Computed values

Q: What does PBEsol on rescaled r2SCAN geometries give for O at a vacancy trap on the V sublattice of cubic VC (Fm-3m) (remark: not checked against measurements; run without spin, though r2SCAN would give the crystal moments; the lone vacancy reconstructs, with host C displaced off the lattice sites)?
A: The log₁₀ cv for 50% O trapping at 100 °C (cv in vacancies per host atom) is -47.0, the log₁₀ cv for 50% O trapping at 400 °C (cv in vacancies per host atom) is -25.7 and the log₁₀ cv for 50% O trapping at 800 °C (cv in vacancies per host atom) is -15.9.

Q: What does r2SCAN give for O at a vacancy trap on the Zr sublattice of hexagonal ZrB₂ (P6/mmm) (remark: not checked against measurements)?
A: The log₁₀ cv for 50% O trapping at 100 °C (cv in vacancies per host atom) is -24.0, the log₁₀ cv for 50% O trapping at 400 °C (cv in vacancies per host atom) is -13.7 and the log₁₀ cv for 50% O trapping at 800 °C (cv in vacancies per host atom) is -8.9.